Simulation summary

## aqueous [Cd(C2H4O7P2)(H2O)4]²⁻, distorted octahedral, singlet, ligand bound by 2 phosphoryl O, protonated at alcohol O; ligand, in any protonation state: 1-hydroxyethane-1,1-diphosphonate
B3LYP-D4/C-PCM with no outer waters results
shortest bond length from Cd to the ligand's phosphoryl O: 2.241 Å
longest bond length from Cd to the ligand's phosphoryl O: 2.308 Å
minimum Cd–O(H2O) bond distance: 2.340 angstrom
longest Cd–OH2 bond length: 2.450 angstrom